tetragonal MnN, In-on-Mn substitution, substituted fraction x = 1/16 by hybrid DFT (HSE06) → substitution energy E_sub 2.00 eV
Ta2NbMo3 [P4/mmm, #123] by DFT (r2SCAN) → cell parameter a 3.215 Å, unit cell dimension c 9.669 Å
HfSn2Se6 [P-3m1, #164], neutral Se vacancy (site 1 of 3), 36 atoms per supercell by r2SCAN+D3(BJ) → mean outward relaxation of the nearest neighbours around the defect 0.077 Å, largest atomic shift in the host crystal 0.077 Å
Hf2TiPd4As4 [P1, #1], Zr-on-Hf substitution (15-fold site), substituted fraction x = 1/6 by optB88-vdW → calculated HOMO-LUMO gap 0.000 eV
TiS2 [I4_1/amd, #141] by hybrid DFT (HSE06) → calculated largest energy gap near the Fermi level 0.217 eV, calculated HOMO-LUMO gap 0.217 eV [experiment: TiS2 (CdI2 type, P-3m1): band gap 0.3 eV (single crystal)]
Sn3Si8C3 [Cm, #8], neutral Si vacancy (site 3 of 8), 42 atoms per supercell by DFT (r2SCAN) → mean outward relaxation of the nearest neighbours around the defect -0.433 Å, largest atomic shift in the host crystal 1.063 Å
Mg3Y2CuAu [Amm2, #38] by hybrid DFT (HSE06) → enthalpy of formation -0.35 eV per atom
MnFeAs [F-43m, #216] by MS-PBEl (remark: doubtful: it includes the strain energy of another functional's geometry) → enthalpy of formation -0.13 eV per atom
Ta4W3 [I4/mmm, #139] by DFT (r2SCAN) → average DOS within approximately ±0.4 eV of the Fermi level 0.812 states/eV per atom
ordered Hf0.5Zr0.5Zn2(100) surface [Immm, #71], 8.5 Å thin film by DFT-PBEsol → surface energy per unit area 1.88 J m⁻²
BeSiSb2 [I-42d] by DFT-PBEsol (remark: doubtful) → average electronic part of the relative permittivity 13.89, long-wavelength index of refraction (isotropic average) 3.727
Cr3Si-type Ti3Pt by r2SCAN-L → enthalpy of formation -0.62 eV per atom